Simulation summary

crystal & theory & result \\
\hline
O on the Cu(111)-supported Ir monolayer with an interlayer of Pd (slab strained by +5.4%) & PET-MAD (a learned potential) & O adatom adsorption energy (1/4 ML) -3.53 eV; differential O chemisorption energy (1/4 → 1/2 ML) -2.64 eV; ΔE_ads(O, 1/2 → 1 ML) -0.793 eV; ν(O–surface) at 1/4 ML coverage 564 cm-1 \\
Σ5(310) grain boundary in molybdenum with boron occupying interstice 1 and chlorine replacing the host atom at the spacious site & PET-MAD (a learned potential) & average segregation energy per defect -2.26 eV; boundary energy γ -2.96 J m⁻²; GB expansion e_GB 1.62 angstrom \\
Si-site In at the junction of amorphous Ti0.50Si0.50 with Si (sample no. 10, layer 1, site no. 1, local environment: 1 Ti, 4 Si) & a tunnelling model on r2SCAN (VASP, relaxed, k points: 4, spin orbit: False) & log10(ρc [Ω·cm²]) -8.70 \\
(10-11) ruthenium grain boundary containing a substitutional carbon impurity at its compact site & r2SCAN (our DFT code, on a learned potential's structure) & specific resistance γ_R 0.6633 fΩ m² \\
Zn migration along the Si⁰–Si²⁺–O path at the Si(001)/SiO2 interface (model A, entry 12, Si–Si distance 2.33 Å, Si–O–Si angle 138°) & PET-MAD (a learned potential) & reaction energy of the hop 0.438 eV; migration barrier 0.897 eV \\
S hopping along Ge(for Si⁰)-Si²⁺-CH2(for O) at a Si(111)/SiO2 interface, model C (entry 45: Si-Si 2.42 Å, Si-O-Si 139°) & PET-MAD (a learned potential) & reaction energy of the hop 0.564 eV; migration barrier 2.93 eV \\
the insertion of AlF into H3Sn-PH2 & ωB97M-V (PySCF, basis: jun-cc-pV(Q+d)Z) & E_bind of the complex 12.19 kJ mol⁻¹; energy barrier of the insertion reaction 85.54 kJ mol⁻¹; ΔE_r -86.73 kJ mol⁻¹ \\
Σ = 17 (530) CSL boundary in copper whose loose site and tight site are each occupied by a substitutional sulfur impurity & LDA (CP2K, unrelaxed, minimal basis) & specific resistance γ_R 0.7718 fΩ m² \\
oxygen on a monolayer of Pt on Au(111) & PET-MAD (a learned potential) & O adatom adsorption energy (1/4 ML) -2.66 eV; differential O chemisorption energy (1/4 → 1/2 ML) -1.80 eV; ΔE_ads(O, 1/2 → 1 ML) -0.56 eV; ν(O–surface) at 1/4 ML coverage 352 cm-1 \\
+10.5%-strained aluminum (111) surface with adsorbed O atoms & PET-MAD (a learned potential) & O adatom adsorption energy (1/4 ML) -5.30 eV; differential O chemisorption energy (1/4 → 1/2 ML) -5.74 eV; ΔE_ads(O, 1/2 → 1 ML) -6.41 eV; ν(O–surface) at 1/4 ML coverage 344 cm-1 \\
P hopping along Si⁰-Si²⁺-O at a Si(110)/SiO2 interface, model E (entry 30: Si-Si 2.35 Å, Si-O-Si 138°) at +3.0% strain & PET-MAD (a learned potential) & E_f (relative to the atom in c-Si) 2.43 eV; reaction energy of the hop 0.0734 eV \\
O hopping along Si²⁺-O-Si⁴⁺ at a Si(001)/SiO2 interface, model B (across 32: Si-O-Si 168°) at +6.0% strain & PET-MAD (a learned potential) & reaction energy of the hop 0.000 eV; migration barrier 1.90 eV \\
Σ5(310) grain boundary in Co, second form, with H in hole 1 and Si in hole 2 and Si in hole 3 and F for its roomy atom & PET-OMATPES (a learned potential) & average segregation energy per defect -0.894 eV; boundary energy γ -1.16 J m⁻²; GB expansion e_GB 2.40 angstrom \\
B hopping along O-Si⁴⁺-O at a Si(111)/SiO2 interface, model A (around 1: Si-O-Si 117° and 117°) & PET-MAD (a learned potential) & E_f (relative to the atom in c-Si) 3.60 eV; reaction energy of the hop -1.90 eV \\
a (11-22) grain boundary in Ru with S in hole 1 and its tight atom taken out & r²SCAN & average segregation energy per defect -1.56 eV; boundary energy γ 0.577 J m⁻²; GB expansion e_GB 0.813 angstrom \\
Cu Σ5(210) GB + 2 O_i (sites 1, 2) in a ×2 cell & PET-MAD (a learned potential) & average segregation energy per defect -0.994 eV; boundary energy γ -0.144 J m⁻²; GB expansion e_GB 0.832 angstrom \\
+5%-strained iridium (111) surface with adsorbed O atoms & the mean of r2SCAN and BEEF-vdW & O adatom adsorption energy (1/4 ML) -2.14 eV; differential O chemisorption energy (1/4 → 1/2 ML) -1.46 eV; ΔE_ads(O, 1/2 → 1 ML) -1.04 eV; Δφ(θ = 1/4 ML) -0.05 eV; ν(O–surface) at 1/4 ML coverage 387 cm-1; energy of surface–subsurface layer interchange in the presence of chemisorbed O 0.00 eV per atom \\
B for Si in plane 1 (site 2, with 3 Co and 4 Si as neighbours) at a contact of amorphous Co0.50Si0.50 on Si, sample 1 & r2SCAN (our DFT code, unrelaxed) & energy change on segregation from the bulk -0.472 eV; shift in the Schottky barrier for electrons -0.00834 eV \\
Mo Σ9(114) grain boundary with a vacancy at the tight site & LDA (CP2K, unrelaxed, minimal basis) & specific resistance γ_R 0.8151 fΩ m² \\
Σ27(115) boundary of Rh co-doped with H (interstitial site 2) and P (small-volume substitutional site) & PET-MAD (a learned potential, grain ang: 16, relaxed ang: 12) & average segregation energy per defect -0.477 eV; GB expansion e_GB 1.05 angstrom \\
Si-site P at the junction of amorphous Pt0.50Si0.50 with Si (sample no. 3, layer 1, site no. 1, local environment: 2 Pt, 2 Si) & HSE06 with spin–orbit coupling & energy change on segregation from the bulk -1.07 eV; shift in the Schottky barrier for electrons -0.148 eV \\
Σ17(223) GB in Cu & PET-MAD (a learned potential, grain ang: 20, relaxed ang: 15) & boundary energy γ 0.7 J m⁻²; GB expansion e_GB 0.127 angstrom \\
GB in Ru with boundary plane (10-11) & PET-MAD (a learned potential) & boundary energy γ 0.398 J m⁻²; GB expansion e_GB 0.0685 angstrom \\
O on the Ir(111)-supported Ti monolayer with an interlayer of Rh (slab strained by +3.5%) & PET-MAD (a learned potential) & O adatom adsorption energy (1/4 ML) -6.61 eV; differential O chemisorption energy (1/4 → 1/2 ML) -6.49 eV; ΔE_ads(O, 1/2 → 1 ML) -6.00 eV; ν(O–surface) at 1/4 ML coverage 532 cm-1 \\
Si-site Al at the junction of amorphous Ti0.50Si0.50 with Si (sample no. 10, layer 1, site no. 2, local environment: 2 Ti, 2 Si) & a tunnelling model on HSE06 with spin–orbit coupling & log10(ρc [Ω·cm²]) -8.38 \\
substitutional Ga on Si site 1 of plane 4, with 4 Si nearest neighbors, in sample 3 of an amorphous Ti0.50Si0.50 contact to Si & r2SCAN (VASP, relaxed) & energy change on segregation from the bulk -0.867 eV; shift in the Schottky barrier for electrons 0.611 eV; volume change on adding the dopant 0.468 Å3 \\
Σ5(310) grain boundary in Co, second form, with its tight atom taken out & PET-MAD (a learned potential) & average segregation energy per defect -2.27 eV; boundary energy γ 1.44 J m⁻²; GB expansion e_GB 0.217 angstrom \\
Sb for Si in the film (site 1, with 4 Pt as neighbours) at a contact of amorphous Pt0.50Si0.50 on Si, sample 2 & r2SCAN (VASP, relaxed) & energy change on segregation from the bulk -0.552 eV; shift in the Schottky barrier for electrons -0.0867 eV; volume change on adding the dopant 5.12 Å3 \\
Σ9(221) grain boundary in Ir with substitutional Si at the loose site & PET-MAD (a learned potential) & average segregation energy per defect -0.898 eV; boundary energy γ 0.519 J m⁻²; GB expansion e_GB 0.788 angstrom \\
C-decorated Σ3(111) GB in Mo (interstitial position 3) & PET-MAD (a learned potential) & average segregation energy per defect -0.756 eV; boundary energy γ 1.09 J m⁻²; GB expansion e_GB 0.584 angstrom \\
Sb hopping along Si²⁺-Si²⁺-O at a Si(110)/SiO2 interface, model A (entry 42: Si-Si 2.34 Å, Si-O-Si 145°) at +6.0% strain & PET-MAD (a learned potential) & reaction energy of the hop -1.06 eV; migration barrier 0.139 eV \\
Si-site S at the junction of amorphous Ti0.62Si0.38 with Si (sample no. 2, layer 1, site no. 1, local environment: 2 Ti, 5 Si) & r²SCAN & volume change on adding the dopant -8.53 Å3; energy change remaining after removal of the dopant 0.00065 eV; unrecovered volume change after removing the dopant (magnitude) 0.23 Å3 \\